DFT results

When trigonal potassium germanium fluoride ((0001) in-plane biaxial strain of -1.2%) is calculated with HSE06@PBE, the calculated direct band gap is 8.542 eV. We ran HSE06+D3 on trigonal Hf4S9SeSn (P3m1, No. 156) and found that its calculated direct band gap is 2.202 eV and its harmonic mean of the directional hole effective masses is 0.318 mₑ. We ran HSE06 on tetragonal CdMgTe2 (P-4m2, No. 115) and found that its calculated direct band gap is 2.344 eV. When cubic HgLiPtV (F-43m, No. 216) is calculated with HSE12+SOC, the calculated direct band gap is 0.664 eV and the harmonic mean of the directional hole effective masses is 0.351 mₑ. We ran HSE03 on trigonal Hf2S7SeZr2 (P3m1, No. 156) and found that its calculated direct band gap is 1.666 eV and its median photon energy hν for optical transitions is 5.014 eV. We ran DD-PBE0 on tetragonal AgC2Rb (P4_2/mmc, No. 131) (lattice fixed to that of CsAgC2) and found that its calculated direct band gap is 4.895 eV. We ran r2SCAN+D3(BJ) on triclinic C4H4GaI3N2 (P-1, No. 2) ((010) in-plane biaxial strain of -3.6%) and found that its calculated direct band gap is 2.443 eV. When cubic krypton (Fm-3m, No. 225) (P = 4 GPa) is calculated with evGW0@r2SCAN, the calculated direct band gap is 11.63 eV. In the lab, Kr (solid, Fm-3m) at ambient pressure shows a band gap of 11.6 eV (single crystal). We ran PBEsol on LiSe (P63/mmc) (remark: doubtful: the gap is so narrow that the bands may be crossed or inverted) and found that its calculated direct band gap is 0.159 eV. When trigonal AlInN3Sc (P3m1, No. 156) is calculated with HSE06, the calculated direct band gap is 1.989 eV. We ran HSE06 on corundum-type indium sulphide (ε_[0001] = +0.75%, uniaxial) and found that its calculated direct band gap is 1.677 eV, its harmonic mean of the directional hole effective masses is 0.657 mₑ, its strain energy Es is 0.320 meV/atom and its tension-positive uniaxial stress is 0.690 GPa. Experiment gives unstrained In2S3 (β, I41/amd) a smallest direct gap of 2.03 eV (300 K, optical). We ran DD-RSH-CAM on trigonal Al3Ca3Ge2NbO14 (P321, No. 150) (lattice fixed to that of Ca3Al3Si2NbO14) and found that its calculated direct band gap is 7.517 eV. We ran r2SCAN on monoclinic Al5As8Ga3 (Cm, No. 8) (ε_[001] = +0.75%, uniaxial) and found that its calculated direct band gap is 1.447 eV. We ran B3PW91 on pseudowollastonite-type strontium metasilicate (ε_[010] = +2.4%, uniaxial) and found that its calculated direct band gap is 6.779 eV. When triclinic C18H10Cl2 (P-1, No. 2) (P = 4 GPa) is calculated with GW (G0W0 from PBE), the calculated direct band gap is 2.110 eV. We ran HSE06@PBE on triclinic GeO6SiSn (P1, No. 1) ((010) in-plane biaxial strain of +0.8%) and found that its calculated direct band gap is 4.992 eV. We ran HSE06 on trigonal H6MgPbSr (P3m1, No. 156) (strained +1.2% in shear between [0001] and [1-100]) and found that its calculated direct band gap is 2.998 eV, its median photon energy hν for optical transitions is 5.385 eV, its strain energy Es is 0.127 meV/atom and its shearing stress (τ) is 0.267 GPa. We ran MS-PBEl on tetragonal K2NbO4Tl (I-42m, No. 121) and found that its calculated direct band gap is 3.891 eV. When C9H14Cl6N2O4 (P21) is calculated with HSE06+D3(BJ), the calculated direct band gap is 5.588 eV. When tetragonal BiFrMn (P4/nmm, No. 129) is calculated with SCAN0, the calculated direct band gap is 1.635 eV and the largest local magnetic moment (spin contribution) is 4.467 Bohr magnetons. We ran HSE06+D3 on C6H9N3S2 (P21) and found that its calculated direct band gap is 2.864 eV. We ran PBE0 on monoclinic Ag2InS4Sc (P2/m, No. 10) (lattice fixed to that of ScAg2BiS4) and found that its calculated direct band gap is 1.674 eV and its median photon energy hν for optical transitions is 5.766 eV. When monoclinic As2O8PbTi (C2/m, No. 12) is calculated with HSE06, the calculated direct band gap is 4.135 eV and the median photon energy hν for optical transitions is 8.834 eV. We ran HSE06 on tetragonal Al2GeSe (I-42d, No. 122) and found that its calculated direct band gap is 2.031 eV and its harmonic mean of the directional hole effective masses is 0.511 mₑ. When trigonal BrCsO6Pd (P312, No. 149) ((11-20) in-plane biaxial strain of +2.25%) is calculated with DD-r2SCANH, the calculated direct band gap is 3.810 eV. When monoclinic C14H14I6Sn (Cc, No. 9) is calculated with SG4, the calculated direct band gap is 0.820 eV. When rhombohedral BiO6Sc3 (R-3, No. 148) (lattice fixed to that of YSc3O6) is calculated with r2SCAN, the calculated direct band gap is 3.336 eV. When tetragonal Cl5Cs2Tl (I4mm, No. 107) (ε_[110] = -0.75%, uniaxial) is calculated with HSE06, the calculated direct band gap is 3.689 eV, the harmonic mean of the directional hole effective masses is 2.799 mₑ, the strain energy Es is 0.061 meV/atom and the tension-positive uniaxial stress is -0.059 GPa. When trigonal Br6LaNaSr (P3, No. 143) is calculated with HSE03, the calculated direct band gap is 4.973 eV. When trigonal AlIn3N6Sc2 (P3m1, No. 156) ((0001)-plane biaxial strain: +3.6%, cell clamped out of plane) is calculated with DD-r2SCANH, the calculated direct band gap is 2.223 eV. We ran HSE06+D3 on rhombohedral Bi3InS6 (R3m, No. 160) (P = 0.5 GPa) and found that its calculated direct band gap is 1.510 eV. When tetragonal GaN6Sc5 (P4/mmm, No. 123) (lattice fixed to that of Sc5InN6) is calculated with PBEsol0, the calculated direct band gap is 1.816 eV.